Computed values

| Compound | System | Method | Remark | Oxygen-17 quadrupolar coupling C_Q [MHz] |
|---|---|---|---|---|
| reduced-density amorphous InGaZnO4 (ρ = 5.24 g cm⁻³) | O atom (bonded to 1 In, 1 Ga and 2 Zn; 2.67 Å from the defect) at interstitial H (charge -1; as H on metal; nearest metals Ga at 1.6 Å, In at 2.7 Å, Ga at 2.7 Å, Ga at 2.9 Å and Zn at 2.9 Å) | HSE06 on r²SCAN geometries | such values missed their lab check; a learned potential made the glass; usually not the lowest form at this charge | -1.42 |